First-principles data

- W(110) with no preadsorbed species, band of the bend of CH bonded to two C and W (mixed with the C-C stretch of CH bonded to two C and W; the 7th highest in wavenumber of 7 such; 3 modes per cell) at the reacting site after the step aniline → NHPh* + H* (aniline dissociates at a bond to H), 1.1 nm² cell: rev-vdW-DF2 (remark: such values missed their lab check in r2SCAN+rVV10; the product may have lower forms) intensity-weighted ⟨ν̃_harm⟩ 696 cm-1
- hexagonal La₂O₃(0001) hydroxylated to 10.0 OH groups per nm², band of the O-H stretch of weakly hydrogen-bonded OH bonded to two La (one mode per cell) at the reacting site before the step O-H* + MoO2Cl2 → O-MoO2Cl* + HCl, 1.2 nm² cell: r²SCAN+rVV10 (remark: such values missed their lab check in r2SCAN+rVV10; one of several forms of this termination) harmonic frequency ω 3796 cm-1, harmonic freq. (deuterated, H → D) 2762 cm-1
- α-cristobalite SiO2(101) with 4.9 single silanols per nm², band of the Si-O stretch of OH bonded to Si (mixed with the bend of OH bonded to Si; motion of the slab's own bonds; 5 modes per cell) at the reacting site before the step O-H* + BCl3 → O-BCl2* + HCl, 1.6 nm² cell: r²SCAN+rVV10 (remark: such values missed their lab check in r2SCAN+rVV10) intensity-weighted ⟨ν̃_harm⟩ 915 cm-1, harmonic freq. (deuterated, H → D) 873 cm-1
- Si(100)-(2×1), with one H on each dimer atom, band of the bend of SiH bonded to three Si (8 modes per cell) at the reacting site after the step Si-H* + Hf(MeCp)2Me(OMe) → Si-Hf(MeCp)2(OMe)* + CH4, 1.2 nm² cell: PBEsol (remark: the product may have lower forms) intensity-weighted ⟨ν̃_harm⟩ 586 cm-1
- GaAs(110), with one OH on each top Ga and one H on each top As, band of the Mo-O stretch of O bonded to Ga and Mo (mixed with the Ga-O stretch of O bonded to Ga and Mo; one mode per cell) at the reacting site after the step O-H* + MoO2Cl2 → O-MoO2Cl* + HCl, 1.4 nm² cell: rev-vdW-DF2 (remark: the product may have lower forms) harmonic frequency ω 835 cm-1
- wurtzite gallium nitride (P6₃mc, No. 186), Be_Ga-Si_Ga pair, charge 0, Cs symmetry, local vibrational mode: the 7th highest of 9, shared by the defect's Si and Be, in a phonon gap: r2SCAN (remark: its lab check passed, but had no case like this) harmonic frequency ω 415 cm-1, harmonic wavenumber for ²⁸Si → ³⁰Si isotopic substitution at the Si atom of the defect 412 cm-1
- Ru(0001) with no preadsorbed species, gain peak (mostly the C-C stretch of CH bonded to two C and Ru) in the infrared difference spectrum (after less before, reacting groups only, field normal to the surface, 20 cm-1 line width) of the step aniline → NHPh* + H* (aniline dissociates at a bond to H), 1.0 nm² cell: r²SCAN+rVV10 (remark: such values missed their lab check in r2SCAN+rVV10; the product may have lower forms) harmonic frequency ω 1464 cm-1
- cubic diamond (carbon), Be_C-Hᵢ pair, charge 0, Cs symmetry, local vibrational mode: the 3rd highest of 3: PBEsol at r²SCAN's lattice (remark: may depend on the cell's size and k-points) harmonic frequency ω 1345 cm-1
- 2H-WSe2 (P63/mmc), Mo on W's site next to interstitial H, 2H polytype, at the measured lattice, charge +1, Cs symmetry, local vibrational mode: the 3rd highest of 3 found about its light atoms: RPBE harmonic frequency ω 720 cm-1
- Ir(111), with a quarter layer of O in fcc hollows (2×2), band of the bend of CH bonded to two C and Ru (mixed with the C-C stretch of CH bonded to two C and Ru; the 2nd highest in wavenumber of 7 such; one mode per cell) at the reacting site after the step RuCp2 → C10H9Ru* + H* (RuCp2 dissociates at a C-H bond of a ring), 1.0 nm² cell: r²SCAN+rVV10 (remark: such values missed their lab check in r2SCAN+rVV10; the product may have lower forms) harmonic frequency ω 1306 cm-1
- H/Ge(111) at 1 ML coverage (one H atop each surface Ge), band of the symmetric N-C stretch of CH3 bonded to N (3 modes per cell) at the reacting site after the step Ge-H* + Hf(NMe2)4 → Ge-Hf(NMe2)3* + HNMe2, 1.2 nm² cell: PBEsol (remark: the product may have lower forms) intensity-weighted ⟨ν̃_harm⟩ 960 cm-1
- aminated monoclinic HfO₂(001) with 3.8 bridging NH₂ and 3.8 bridging OH per nm², band of the bend of OH bonded to two Hf (the higher in wavenumber of 2 such; one mode per cell) at the reacting site before the step N-H* + SiMe3(NMe2) → N-SiMe3* + HNMe2, 1.1 nm² cell: PBEsol (remark: such values missed their lab check in r2SCAN+rVV10) harmonic frequency ω 1204 cm-1
- a-InGaZnO₄ (6.9 OH/nm²), gain peak (mostly the symmetric C-H stretch of CH3 bonded to C) in the infrared difference spectrum (after less before, reacting groups only, field normal to the surface, 20 cm-1 line width) of the step O-H* + ZnEt2 → O-ZnEt* + C2H6, 1.2 nm² cell: r²SCAN+rVV10 (remark: such values missed their lab check in r2SCAN+rVV10; one small patch, and a learned potential made the glass; noisy force constants; the product may have lower forms) harmonic frequency ω 2988 cm-1
- MgO (magnesium oxide) (Fm3̄m, No. 225), B_Mg-B_Mg pair, charge -1, C2v symmetry, local vibrational mode: the 3rd highest of 5, shared by the defect's B and B: PBEsol at r²SCAN's lattice (remark: its lab check passed, but had no case like this) harmonic frequency ω 926 cm-1
- AlN(0001) surface with 75% of the surface Al sites terminated by NH₂ and 25% by NH₃, band of the wag of NH2 bonded to Al (mixed with the rock of NH2 bonded to Al; Al-N stretch of NH2 bonded to Al; the highest in wavenumber of 4 such; one mode per cell), 1.0 nm² cell: rev-vdW-DF2 (remark: the slab has an unscreened polarization field) harmonic frequency ω 746 cm-1
- monoclinic gallium oxide, Li_Ga-Si_Ga pair, charge 0, at a 4-fold site of Ga, C1 symmetry, local vibrational mode: the 3rd highest of 3, mainly a stretch of O-Si: r2SCAN (remark: its lab check passed, but had no case like this; may lie within the host's longitudinal optical band) harmonic frequency ω 843 cm-1, harmonic wavenumber for ²⁸Si → ³⁰Si isotopic substitution at the Si atom of the defect 837 cm-1
- amorphous Al2O3 with 7.2 OH per nm², band of the Al-O stretch of OH bonded to Al and Hf (one mode per cell) at the reacting site after the step O-H* + HfCl4 → O-HfCl3* + HCl, 1.1 nm² cell: r²SCAN+rVV10 (remark: such values missed their lab check in r2SCAN+rVV10; one small patch, and a learned potential made the glass; other bonds also changed, which the equation doesn't show; the product may have lower forms) harmonic frequency ω 632 cm-1, harmonic freq. (deuterated, H → D) 605 cm-1
- Mo(110) with no preadsorbed species, band of the rock of NH2 bonded to two Mo (one mode per cell) at the reacting site before the step NH2* → NH* + H* (earlier: NH2 is adsorbed alone), 1.1 nm² cell: r²SCAN+rVV10 (remark: such values missed their lab check in r2SCAN+rVV10) harmonic frequency ω 625 cm-1, harmonic freq. (deuterated, H → D) 467 cm-1
- zircon (ZrSiO₄), V_Zr-Hᵢ pair, charge -1, C1 symmetry, local vibrational mode: the 3rd highest of 3, in a phonon gap: PBEsol at r²SCAN's lattice (remark: its lab check passed, but had no case like this; may lie within the host's longitudinal optical band) harmonic frequency ω 702 cm-1
- cubic yttrium oxide, Al_Y-F_O pair, charge +1, C1 symmetry, local vibrational mode: the only one, mainly a stretch of O-Al: RPBE at r²SCAN's lattice (remark: its lab check passed, but had no case like this; may lie within the host's longitudinal optical band) harmonic frequency ω 641 cm-1
- zinc-blende indium phosphide (F4̄3m, No. 216), P_In-Se_P pair, charge +1, C3v symmetry, local vibrational mode: the highest of 5, 2-fold degenerate: PBEsol at r²SCAN's lattice harmonic vibrational frequency (64-site supercell, single k-point) 375 cm-1
- CuAu-I ordered GaInAs₂, C_As-Hᵢ pair, In and Ga in alternate (001) planes (the real alloy is mostly random), charge 0, Cs symmetry, local vibrational mode: the highest of 6, mainly a stretch of C-H: PBEsol at r²SCAN's lattice (remark: the structure may be metastable in r2SCAN) harmonic vibrational frequency (64-site supercell, single k-point) 2813 cm-1
- argutite (germanium dioxide), As_Ge-Hᵢ pair, charge 0, C1 symmetry, local vibrational mode: the highest of 2, mainly a stretch of O-H: RPBE at r²SCAN's lattice harmonic frequency ω 3261 cm-1
- β-Si3N4(0001) with 6.0 OH and 6.0 NH per nm², band of the symmetric Hf-N stretch of N bonded to two C and Hf (mixed with the rock of CH3 bonded to N; symmetric N-C stretch of CH3 bonded to N; one mode per cell) at the reacting site after the step O-H* + Hf(NMe2)4 → O-Hf(NMe2)3* + HNMe2, 1.5 nm² cell: r²SCAN+rVV10 (remark: such values missed their lab check in r2SCAN+rVV10; the product may have lower forms; less sure, as it couples to atoms that were held) harmonic frequency ω 537 cm-1, harmonic freq. (deuterated, H → D) 476 cm-1